Calculated properties

- amorphous InGaZnO4, In atom (bonded to 5 O; 2.59 Å from the defect) at interstitial H (charge +1; as a hydroxyl; nearest metals Zn at 2.5 Å, Ga at 2.5 Å, In at 2.6 Å, In at 3.4 Å and In at 3.4 Å): LAK on r²SCAN geometries (remark: such values missed their lab check, which had only other elements; a learned potential made the glass) quadrupole coupling C_Q of ¹¹⁵In 240 MHz